Formula	Space group	Case	Functional	Result
rhombohedral ordered Mg₀.₂Zn₀.₈Se₀.₄Te₀.₆	R3m	-1% uniaxial strain along [1-100]	SevenNet-l3i5 (machine-learned potential)	lowest optical phonon at the zone centre (negative if imaginary) 28.90 cm⁻¹
Ni3SnN	Pm-3m	-	optB88-vdW	lowest optical phonon at the zone centre (negative if imaginary) -79.79 cm⁻¹
hexagonal Nb₆RuAlC₄ (niobium ruthenium aluminum carbide)	P6̄m2	-	PBEsol	lowest optical phonon at the zone centre (negative if imaginary) 45.52 cm⁻¹; resistivity from phonons at 300 K (in the basal plane) 51.34 μΩ cm; resistivity from phonons at 300 K (along c) 136.5 μΩ cm; electron-phonon coupling constant λ 0.591; electrons' mean free path at 300 K 3.659 nm
tetragonal ordered ZrSiTe₀.₅Se₀.₅	P4mm	-1% biaxial strain in the (110) plane	HSE06	lowest optical phonon at the zone centre (negative if imaginary) 90.48 cm⁻¹